Computed values

DFT (PBEsol) gives Tl2MnSnCl6(11-20) [R-3] (14.8 Å thick film) (remark: not the ground state) an electron affinity (EA) of 3.8 eV.

BEEF-vdW predicts that Mg3MnO4(100) [I4/mmm] (4.3 Å thick film) (remark: not the ground state) has an electron affinity (EA) of 2.6 eV.

DFT (r2SCAN) predicts that UV2O6(11-20) [P-31m] (4.9 Å thick film) (remark: doubtful) has an electron affinity (EA) of 4.6 eV.

DFT (r2SCAN) predicts that Sr2CaBN3(110) [P4/mmm] (5.2 Å thick film) has an electron affinity (EA) of 1.4 eV.

HISS predicts that the (100) surface of ZnTa2O6 [Imm2] (5.6 Å film) has an electron affinity (EA) of 2.4 eV.

DFT (r2SCAN) gives a (10-10) film of LiTl2TiCl6 (about 12 Å thick (on the ordered crystal's own axes), with F for the outermost Cl) an electron affinity (EA) of 3.6 eV.

DFT (r2SCAN) predicts that the (11-20) surface of CdCN2 [R-3m] (15.9 Å film) has an electron affinity (EA) of 2.5 eV.

r²SCAN+rVV10 gives a 2D sheet of Ca2PbBr6 an electron affinity (EA) of 3.3 eV.

r²SCAN+D4 predicts that the (100) surface of Na4LiI5 [Immm] (6.7 Å film) has an electron affinity (EA) of 2.0 eV.

HSE03 predicts that a 2D sheet of PdSe6I2 [P-1] (number of layers: 1) has an electron affinity (EA) of 4.2 eV.

BLYP+D3 predicts that the (100) surface of Al5P4Sb [I-4] (17.7 Å film) has an electron affinity (EA) of 3.7 eV.

optB88-vdW gives InGaAl3P5(100) [Imm2] (7.8 Å thick film) an electron affinity (EA) of 4.3 eV.